DFT results

When SrHfO3 [P4mm] is calculated with r²SCAN, the ⟨q_Bader⟩(Sr) is 1.64 e, the ⟨q_Bader⟩(Hf) is 2.69 e and the ⟨q_Bader⟩(O) is -1.44 e. When V4Rh5Zn [P4/mmm] is calculated with r²SCAN, the ⟨q_Bader⟩(V) is 1.12 e, the ⟨q_Bader⟩(Rh) is -0.97 e and the ⟨q_Bader⟩(Zn) is 0.36 e. When LiUNpSe4 [Imma] is calculated with r2SCAN+rVV10, the ⟨q_Bader⟩(Li) is 0.90 e, the ⟨q_Bader⟩(U) is 1.97 e, the ⟨q_Bader⟩(Np) is 1.81 e and the ⟨q_Bader⟩(Se) is -1.17 e. We ran r2SCAN+rVV10 on 1T-NbSe2 and found that its ⟨q_Bader⟩(Nb) is 1.58 e and its ⟨q_Bader⟩(Se) is -0.79 e. When Sr2NiF7 [P21/c] is calculated with r2SCAN+U, the ⟨q_Bader⟩(Sr) is 1.74 e, the ⟨q_Bader⟩(Ni) is 1.72 e and the ⟨q_Bader⟩(F) is -0.74 e. When BaRhO3 [P63/mmc] is calculated with r²SCAN, the ⟨q_Bader⟩(Ba) is 1.65 e, the ⟨q_Bader⟩(Rh) is 1.47 e and the ⟨q_Bader⟩(O) is -1.04 e. When CePaS4 [I41/amd] is calculated with r²SCAN, the ⟨q_Bader⟩(Ce) is 1.93 e, the ⟨q_Bader⟩(Pa) is 2.38 e and the ⟨q_Bader⟩(S) is -1.08 e. When Ba2Pt3AgGa4 [P-4m2] is calculated with r²SCAN, the ⟨q_Bader⟩(Ba) is 1.30 e, the ⟨q_Bader⟩(Pt) is -1.25 e, the ⟨q_Bader⟩(Ag) is -0.36 e and the ⟨q_Bader⟩(Ga) is 0.38 e. We ran r²SCAN on La3Mg2Ga4 [C2/m] and found that its ⟨q_Bader⟩(La) is 1.32 e, its ⟨q_Bader⟩(Mg) is 1.34 e and its ⟨q_Bader⟩(Ga) is -1.66 e. When ZrCl4 [Pca21] is calculated with r2SCAN+rVV10, the ⟨q_Bader⟩(Zr) is 2.41 e and the ⟨q_Bader⟩(Cl) is -0.60 e. When C12H17AlK4O18 [P-1] is calculated with r2SCAN+rVV10, the ⟨q_Bader⟩(K) is 0.89 e, the ⟨q_Bader⟩(Al) is 2.59 e, the ⟨q_Bader⟩(H) is 0.35 e, the ⟨q_Bader⟩(C) is 0.94 e and the ⟨q_Bader⟩(O) is -1.30 e. We ran r²SCAN on Y3Ga3Ge2 [Cmcm] and found that its ⟨q_Bader⟩(Y) is 1.58 e, its ⟨q_Bader⟩(Ga) is -0.72 e and its ⟨q_Bader⟩(Ge) is -1.30 e.